Crystal & Symmetry & System & Functional & Lowest energy barrier for long-range migration of interstitial Li [eV] \\
\hline
Ho5Rh2O12 & C2/m & ion: Li, by: interstitial, directions: 1 & r²SCAN (on a learned potential's structures, which DFT didn't relax again where its forces were small, with any size correction from that potential's own relaxations) & 1.89 \\
wurtzite-derived zinc silicon nitride & - & ion: Li, by: interstitial, directions: 1 & r²SCAN (on a learned potential's structures, which DFT didn't relax again where its forces were small, with any size correction from that potential's own relaxations) & 1.053 \\
Ca3SbBO3 & P6_3/mmc, No. 194 & ion: Li, by: interstitial, directions: 1 & r²SCAN (on a learned potential's structures, which DFT didn't relax again where its forces were small, with any size correction from that potential's own relaxations) & 1.26 \\
double perovskite strontium nickel tungstate & I4/m, No. 87 & ion: Li, by: interstitial, directions: 1 & r²SCAN+U (on a learned potential's structures, which DFT didn't relax again where its forces were small, with any size correction from that potential's own relaxations) & 0.279 \\
K4Hf5O12 & P-3m1, No. 164 & ion: Li, by: interstitial, directions: 1 & r²SCAN (on a learned potential's structures, which DFT didn't relax again where its forces were small, with any size correction from that potential's own relaxations) & 1.12 \\
lanthanum gallium garnet & Ia-3d, No. 230 & ion: Li, by: interstitial, directions: 1 & r²SCAN (on a learned potential's structures, which DFT didn't relax again where its forces were small, with any size correction from that potential's own relaxations) & 0.305 \\